DFT results

1. calcium gallium nitride CaGa$_2$N$_2$ [R$\bar{3}$m, #166], H$_{i}$: r²SCAN change in cell volume induced by one extra hydrogen atom 8.4 Å3, change in total magnetization of the cell upon insertion of one H atom 0.96 μ_B
2. Mg2Si [Fm-3m], interstitial H: r²SCAN change in cell volume induced by one extra hydrogen atom 1.5 Å3, change in total magnetization of the cell upon insertion of one H atom 0.00 μ_B
3. intermetallic CaPb$_2$Bi$_2$ [R$\bar{3}$m, #166], H$_{i}$: r²SCAN (remark: in a cell of 15 atoms) change in cell volume induced by one extra hydrogen atom 6.9 Å3
4. Cd2ZnBeTe4 [I-4], interstitial H: r²SCAN change in cell volume induced by one extra hydrogen atom 4.9 Å3, change in total magnetization of the cell upon insertion of one H atom 0.00 μ_B
5. γ-magnesium orthogermanate, H$_{i}$: r²SCAN change in cell volume induced by one extra hydrogen atom 10.2 Å3, change in total magnetization of the cell upon insertion of one H atom 0.00 μ_B
6. manganese iron aluminum silicide MnFeAl$_3$Si [Amm2, #38], H$_{i}$: r²SCAN change in cell volume induced by one extra hydrogen atom 7.7 Å3
7. indium aluminum oxide InAl$_3$O$_6$ [R3, #146], H$_{i}$: SCAN (remark: in a cell of 20 atoms) change in cell volume induced by one extra hydrogen atom 18.4 Å3